Simulation summary

ThAu2 (space group P6/mmm, No. 191), (10-11) surface plane / r2SCAN+rVV10 / surface energy per unit area: 1.40 J m⁻²
K2NiF4-type Ca2SiO4, (1 1 0) surface plane / r2SCAN / surface energy per unit area: 1.20 J m⁻²